DFT (r2SCAN) predicts that PtZnGa (Cm) has a σ_abs/V for a small spherical nanoparticle in water at λ = 400–700 nm of 27 μm²/μm³ and a σ_abs/V for a small spherical nanoparticle in water at λ = 700–1350 nm of 2.7 μm²/μm³.